When Mo(C6H6)2 adsorbed on α-cristobalite SiO2(101) with 2.4 OSiMe3 and 2.4 OH per nm² (coverage 0.61 per nm², intact) is calculated with ωB97M-V//r²SCAN+rVV10 (remark: not checked against measurements; one of several forms of this termination), the adsorption energy (negative if bound) is -0.61 eV.